Calculated properties

At the PBEsol + transition-state theory with r2SCAN vibrations level, orthorhombic rhodium silicide (RhSi) (Pnma, no. 62) (0.2 at.% excess Rh) (remark: the same calculation in r2SCAN missed its lab check on diffusion in compounds; a lower path may exist) shows an activation energy for net-transport (non-tracer) diffusion of whole formula units along the a axis at 300 °C of 2.46 eV, a log10[Df.u. (cm² s⁻¹)] for net mass transport, not tracer diffusion, at 100 °C, ∥ a of -36.7, a log10[Df.u. (cm² s⁻¹)] for net mass transport, not tracer diffusion, at 300 °C, ∥ a of -25.1 and a log10[Df.u. (cm² s⁻¹)] for net mass transport, not tracer diffusion, at 400 °C, ∥ a of -21.9.
According to PBEsol + Landauer transport, the W2N (fcc metal with ordered N in half of its octahedral holes)(001) / fcc Ir(111) junction (listed from the bottom up, matched at 5:15 surface cells, strained by up to 2.1%, each crystal's close-packed rows turned from the last one's by 4°) (remark: the same calculation in r2SCAN missed its lab check on sharp joins of pure metals; an idealized interface; may not be converged; a lower structure may exist) has a resistance-area product of 2.25 fΩ m², a mean electron reflection coefficient for incidence from the bottom W2N layer of 56.8 %, a 1 − T̄ for electrons incident from the upper Ir (T̄ = mean transmission probability) of 84.0 % and a Landauer–Büttiker conductance per unit area of 0.3127 ×10¹⁵ S/m².
At the rev-vdW-DF2 level, orthorhombic Pd9Si2 (Pnma, no. 62) (remark: counts from a falsely ferromagnetic state of an element) shows an enthalpy of formation at 298 K (harmonic approximation) of -0.436 eV atom⁻¹.
At the r2SCAN+rVV10 on rescaled rev-vdW-DF2 geometries level, a single gallium solute atom on a substitutional site 2.2 Å below the (110) surface of tantalum (remark: the same calculation in rev-vdW-DF2 missed its lab check on pure metals) shows an E_subst for Ga replacing Ta, with μ(Ga) = E(GaH3, gas) − (3/2)E(H2, gas) and μ(Ta) = E(solid Ta) per atom of -1.60 eV and a segregation energy relative to the equivalent site 4.6 Å below the surface (negative if this site is favored) of 0.34 eV.
According to scalar-relativistic r2SCAN, an isolated pair of neutral N and Co atoms (lowest electronic state found, positive if the Co end is positive) has a dipole moment at a separation of 0.125 Å of -1.62 D, a dipole moment at a separation of 0.15 Å of -1.02 D, a dipole moment at a separation of 0.2 Å of -0.27 D, a dipole moment at a separation of 0.25 Å of -0.32 D, a dipole moment at a separation of 0.3 Å of -0.71 D and a dipole moment at a separation of 0.35 Å of -1.24 D.
At the r²SCAN level, slip by 1/2[1-10] on (111) in Ru (Fm-3m) (remark: not checked against measurements; the true top may lie between two points) shows an unstable stacking fault energy γ_usf with in-plane relaxation also allowed of 545 mJ/m² and a position of the unstable stacking fault as a fraction of the slip vector (normal and lateral relaxation) of 0.77.
At the rev-vdW-DF2 level, the band of the scissor of CH2 bonded to two C (mixed with the antisymmetric deformation of CH3 bonded to O; one mode per cell) at the reacting site after the step Si-H* + Si(nPr)(OMe)3 → Si-Si(nPr)(OMe)2* + MeOH on 2×1-reconstructed (100) face of silicon with one hydrogen atom chemisorbed on every dimer atom (1.2 nm² cell) (remark: the product may have lower forms) shows a vibrational frequency in the harmonic approximation of 1421 cm^-1.
According to optB88-vdW//rev-vdW-DF2, the reaction Ir(cyclo[CCH2CH2CHCHCH2CH2CH])* → Ir* + cyclo[CCH2CH2CHCHCH2CH2CH]* on Ir(211) (remark: this method puts whole depositions too far uphill) has an energy of reaction with all species adsorbed separately of 0.42 eV.